Calculations on the reaction O-H* + HfCl4 → O-HfCl3* + HCl at a full inhibitor layer of butanethiol (bound by BuSH + OH* → C4H9S* + H2O; 3.8 per nm²) on hydroxylated monoclinic HfO2(-111), with 2.3 terminal OH and 2.3 bridging OH per nm² (1.31 nm² cell) with rev-vdW-DF2//r2SCAN+rVV10 (remark: not checked against measurements; other bonds change too) yield a ΔE$_{rxn}$ (separated reactants → separated products) of 0.02 eV.
Calculations on the reaction [C4H10N]* + MoCl5 → Cl* + [C4H10N]MoCl4* at a full inhibitor layer of butylamine (bound by BuNH2 → C4H10N* + ½ H2; 5.6 per nm²), less one molecule per cell, on bare TiN(100) (1.78 nm² cell) with optB88-vdW//r2SCAN+rVV10 (remark: not checked against measurements; in the adsorbed product the ligand only bridges to the surface) yield a reaction energy to the adsorbed products, relative to the separated reactants of -2.56 eV.
Calculations on pentakis(dimethylamido)tantalum adsorbed on a full inhibitor layer of aniline (bound by aniline → C6H6N* + ½ H2; 2.7 per nm²) on bare W(110) slab (in-plane cell area 1.48 nm², pressure of the gas 10 Pa) with transition-state theory on r2SCAN+rVV10 (remark: not checked against measurements; with estimated vibrations) yield a lg θ$_{eq}$ for molecular adsorption at 250 °C, with no reactions considered of -6.8.
Calculations on HfCl4 adsorbed on a full inhibitor layer of (dimethylamino)trimethylsilane (bound by SiMe3(NMe2) + H* → SiC3H9* + C2H7N; 2.5 per nm²), less one molecule per cell, on low-cristobalite SiO$_{2}$(101) carrying 4.9 single (non-geminal) silanols per nm² (in-plane cell area 1.63 nm², pressure of the gas 10 Pa) with transition-state theory on ωB97M-V//r2SCAN+rVV10 (remark: not checked against measurements; with estimated vibrations) yield a lg θ$_{eq}$ for molecular adsorption at 250 °C, with no reactions considered of -2.2.
With transition-state theory on r2SCAN+rVV10, we obtain for the reaction Co(iPr-amd)2 → Co(iPr-amd)* + iPr-amd* (Co(iPr-amd)2 = bis(N,N'-diisopropylacetamidinato)cobalt) on bare Ru(0001) slab (in-plane cell area 1.57 nm², pressure of the gas 10 Pa) (remark: this method missed its lab check on sticking probabilities; a higher saddle may lie on the way; crowded by its periodic images; the adsorbed molecule has a nearly broken bond; with estimated vibrations) a log10 of the prefactor of the reaction from the adsorbed state in s⁻¹ at 250 °C of 15.3 and a log10(k/s⁻¹) from the adsorbed state at 250 °C of 9.5.
Calculations on the reaction N-H* + Ru(EtCp)2 → N-Ru(EtCp)* + EtCpH (Ru(EtCp)2 = bis(ethylcyclopentadienyl)ruthenium) at a full inhibitor layer of (3-aminopropyl)triethoxysilane (bound by APTES → SiC9H22NO3* + H*; 1.7 per nm²) on a-Si$_{3}$N$_{4}$ slab terminated by NH$_{2}$ (4.3 nm⁻²) and NH (4.3 nm⁻²) (supercell area of 1.16 nm²) with ωB97M-V//r2SCAN+rVV10 (remark: not checked against measurements; an unconfirmed saddle; its edge-sharing tetrahedra may be unusually reactive; one patch of a glass that a learned potential made; the reference layer relaxed to a lower form; the slab has a lower form) yield an apparent activation energy relative to the separated reactants of 2.29 eV, an activation energy from the adsorbed state of 3.39 eV and a change in transition-state energy on inhibition, inhibited minus uninhibited, most favourable site on each surface of 0.30 eV.
With transition-state theory on rev-vdW-DF2//r2SCAN+rVV10, we obtain for HfCl4 adsorbed on a full inhibitor layer of phenylphosphonic acid (bound by PhPO3H2 → PC6H6O3* + ½ H2; 4.7 per nm²) on bare Cu(111) slab (in-plane cell area 1.48 nm², pressure of the gas 10 Pa) (remark: not checked against measurements; with estimated vibrations) a lg θ$_{eq}$ for molecular adsorption at 250 °C, with no reactions considered of -10.4.
Calculations on the reaction [C4H9S]* + Si(OH)(OtBu)3 → OH* + [C4H9S]Si(OtBu)3 (Si(OH)(OtBu)3 = tris(tert-butoxy)(hydroxy)silane) at a full inhibitor layer of butanethiol (bound by BuSH → C4H9S* + ½ H2; 5.9 per nm²), less one molecule per cell, on bare Mo(110) slab (supercell area of 1.54 nm²) with r2SCAN+rVV10 (remark: not checked against measurements; a surface atom is drawn up, over an unknown barrier; from a constrained structure, not a true saddle) yield an apparent activation energy relative to the separated reactants of 7.11 eV and an activation energy from the adsorbed state of 7.88 eV.